First-principles data

* aluminium nitride, interstitial N (N_i), charge +2, spin 1/2, about C1 symmetry, nucleus: Al with 4 N at 1.82 to 1.99 Å, 2.54 Å from the atom with the most spin: r2SCAN on HSE06 geometries quadrupole coupling eQVzz/h of ²⁷Al 19.9 MHz, net spin on the atom (in its Voronoi cell) 0.022 electrons
* α-Al2O3 [R-3c], Fe on Al's site, charge 0, spin 5/2, about C3 symmetry, nucleus: Al with 6 O at 1.84 to 1.97 Å, 3.22 Å from the atom with the most spin, mean of 3 alike: PBEsol on HSE06 geometries quadrupole coupling eQVzz/h of ²⁷Al 1.96 MHz, net spin on the atom (in its Voronoi cell) 0.005 electrons